* sellaite (MgF2), (001)-plane biaxial strain: +0.5%: GGA-PBEsol E_strained − E_unstrained 0.114 meV per atom, average in-plane stress (σxx + σyy)/2 (tensile > 0) 0.919 GPa
* InN (space group No. 216), uniaxial [110] strain of +3%: GGA-PBEsol E_strained − E_unstrained 5.824 meV per atom, uniaxial stress (tension positive) 4.065 GPa
* Ag4AlVO6 (space group No. 22), uniaxial [010] strain of +3%: PET-OMat-S (machine-learned potential) E_strained − E_unstrained 1.563 meV per atom, uniaxial stress (tension positive) 1.463 GPa
* Zn4S3O (space group No. 156), (0001)-plane biaxial strain: -2%: HSE (remark: doubtful: it includes the strain energy of another functional's geometry) E_strained − E_unstrained 16.15 meV per atom
* GeF2 (space group Pnma), +1.5% biaxial strain in the (001) plane: PBE+D3(BJ) E_strained − E_unstrained 0.575 meV per atom, average in-plane stress (σxx + σyy)/2 (tensile > 0) 0.535 GPa
* Si (space group No. 12), uniaxial [100] strain of +3.6%: Tersoff (force field) E_strained − E_unstrained 8.745 meV per atom, uniaxial stress (tension positive) 3.733 GPa
* WS2, sheet, +1% biaxial strain in its plane: MACE-MPA-0 (machine-learned potential) E_strained − E_unstrained 2.586 meV per atom, mean in-plane 2D stress (positive = tensile) 1.309 N/m
* TiNb2CN2 (space group No. 107), shear strain of +2.25% between the [001] and [100] directions: PET-OMat-S (machine-learned potential) E_strained − E_unstrained 1.884 meV per atom, τ 2.521 GPa
* FeNi3B2 (space group No. 42), uniaxial [010] strain of +2%: PET-OMat-S (machine-learned potential) (remark: not the ground state) E_strained − E_unstrained 3.099 meV per atom, uniaxial stress (tension positive) 5.438 GPa
* SnGeSi2O8 (space group No. 6), (100)-plane biaxial strain: -0.75%: rigid-ion Morse (force field) E_strained − E_unstrained 1.565 meV per atom, average in-plane stress (σxx + σyy)/2 (tensile > 0) -3.562 GPa
* Mg3ZnO4 (space group No. 123), uniaxial [001] strain of -4.5%: GGA-PBEsol E_strained − E_unstrained 16.94 meV per atom, uniaxial stress (tension positive) -13.50 GPa
* InGaAlP3 (space group No. 44), (001)-plane biaxial strain: +2%: GFN1-xTB (tight binding) E_strained − E_unstrained 5.173 meV per atom, average in-plane stress (σxx + σyy)/2 (tensile > 0) 1.752 GPa
* Ge3N4 (space group No. 159), (0001)-plane biaxial strain: +1%: PET-OMat-S (machine-learned potential) E_strained − E_unstrained 2.677 meV per atom, average in-plane stress (σxx + σyy)/2 (tensile > 0) 3.283 GPa
* alpha-quartz SiO2, (11-20)-plane biaxial strain: +1.5%: GGA-PBEsol E_strained − E_unstrained 1.342 meV per atom, average in-plane stress (σxx + σyy)/2 (tensile > 0) 1.318 GPa
* V2RuCoSi2 (space group No. 166), (0001)-plane biaxial strain: -1%: SevenNet-0 (machine-learned potential) E_strained − E_unstrained 1.521 meV per atom, average in-plane stress (σxx + σyy)/2 (tensile > 0) -1.405 GPa
* WSSe, sheet, +2% biaxial strain in its plane: GGA-PBE E_strained − E_unstrained 11.14 meV per atom, mean in-plane 2D stress (positive = tensile) 2.939 N/m
* CuBiSCl2 (space group No. 63), uniaxial [100] strain of +2%: DFT-LDA E_strained − E_unstrained 1.097 meV per atom, uniaxial stress (tension positive) 0.865 GPa
* Mo4SSe4Te3 (space group No. 156), (0001)-plane biaxial strain: +3%: PBE+D3(BJ) E_strained − E_unstrained 21.74 meV per atom, average in-plane stress (σxx + σyy)/2 (tensile > 0) 5.293 GPa
* t-ZrO2, uniaxial [110] strain of +2.4%: DFT-LDA E_strained − E_unstrained 8.810 meV per atom, uniaxial stress (tension positive) 10.86 GPa
* NaLiH2 (space group No. 123), (001)-plane biaxial strain: -1%: PET-OMAD-S+D3(BJ) (machine-learned potential) E_strained − E_unstrained 0.564 meV per atom, average in-plane stress (σxx + σyy)/2 (tensile > 0) -0.896 GPa
* Sb2SeTe2 (space group No. 160), uniaxial [11-20] strain of +2%: r²SCAN+D3(BJ) E_strained − E_unstrained 2.126 meV per atom, uniaxial stress (tension positive) 1.111 GPa
* LiBaBi (space group No. 189), uniaxial [0001] strain of +1%: SevenNet-0 (machine-learned potential) E_strained − E_unstrained 0.374 meV per atom, uniaxial stress (tension positive) 0.348 GPa
* CaMg2PBi (space group No. 156), (11-20) plane strained biaxially by +3.6%, remaining dimensions unchanged: GGA-PBEsol E_strained − E_unstrained 19.81 meV per atom, average in-plane stress (σxx + σyy)/2 (tensile > 0) 3.272 GPa
* Cd2SeTe (space group No. 31), shear strain of +2.25% between the [001] and [100] directions: Stillinger-Weber (force field) E_strained − E_unstrained 1.085 meV per atom, τ 0.508 GPa
* GeSi2N4 (space group No. 6), (001)-plane biaxial strain: -0.8%: PET-MAD-S 1.6 (machine-learned potential) E_strained − E_unstrained 1.778 meV per atom, average in-plane stress (σxx + σyy)/2 (tensile > 0) -3.337 GPa
* Zn2ScAl3O8 (space group No. 166), (0001)-plane biaxial strain: -0.8%: GGA-PBEsol E_strained − E_unstrained 1.647 meV per atom, average in-plane stress (σxx + σyy)/2 (tensile > 0) -3.057 GPa
* Ru4GeSi3 (space group No. 146), (0001)-plane biaxial strain: +1%: GGA-PBEsol E_strained − E_unstrained 3.668 meV per atom, average in-plane stress (σxx + σyy)/2 (tensile > 0) 4.350 GPa
* HfZrCN (space group No. 160), (0001)-plane biaxial strain: -1%: PET-OMAD-S (machine-learned potential) E_strained − E_unstrained 3.453 meV per atom, average in-plane stress (σxx + σyy)/2 (tensile > 0) -4.644 GPa
* A15 Nb3Ir, (001)-plane biaxial strain: -1.2%: r²SCAN E_strained − E_unstrained 8.454 meV per atom, average in-plane stress (σxx + σyy)/2 (tensile > 0) -6.308 GPa
* CaCu3Ti4O12 (space group No. 204), (111)-plane biaxial strain: +1.5%: PET-OMat-S (machine-learned potential) E_strained − E_unstrained 4.993 meV per atom, average in-plane stress (σxx + σyy)/2 (tensile > 0) 5.045 GPa
* SrCaVO4 (space group I4mm), +3% shear strain between [110] and [001]: CHGNet 0.3.0 (machine-learned potential) E_strained − E_unstrained 1.479 meV per atom, τ 1.259 GPa
* SnSb2Se2Te2, freestanding sheet, uniaxial Δa/a0 = +3.2% at fixed transverse dimensions, with a the shortest lattice vector: GGA-PBE E_strained − E_unstrained 4.999 meV per atom, uniaxial stress as force per unit width (positive for tension) 2.269 N/m